Calculated properties

When the (001) surface of ε-Ti2N [P42/mnm] (7.5 Å film) is calculated with r2SCAN+rVV10, the electronic density of states near the Fermi level (within about 0.2 eV) is 0.836 states/eV per atom.